compound & space group & functional & result \\
\hline
ScTaPd$_{2}$Sn$_{2}$ & R3m, No. 160 & MACE-MPA-0 (machine-learned potential) & single-crystal elastic constant C44 36.30 GPa; ν$_{VRH}$ 0.352; longitudinal acoustic velocity (polycrystalline average) 4.379 km s⁻¹; shear sound speed (polycrystalline) 2.091 km s⁻¹; Debye temperature (elastic) 254.7 K \\
ordered YSc$_{1.5}$Al$_{0.5}$N$_{3}$ & P3m1, No. 156 & SevenNet-0+D3(BJ) (machine-learned potential) & single-crystal elastic constant C44 105.6 GPa \\
ordered InP$_{0.5}$As$_{0.5}$ & I$\bar{4}$2d, No. 122 & PET-OMat-S (machine-learned potential) & single-crystal elastic constant C44 38.39 GPa; ν$_{VRH}$ 0.267; empirically estimated Vickers hardness 4.370 GPa; longitudinal acoustic velocity (polycrystalline average) 4.279 km s⁻¹; shear sound speed (polycrystalline) 2.412 km s⁻¹; Debye temperature (elastic) 263.1 K \\
Al2AsSb & Cm & MACE-MPA-0+D3(BJ) (machine-learned potential) & single-crystal elastic constant C44 25.16 GPa \\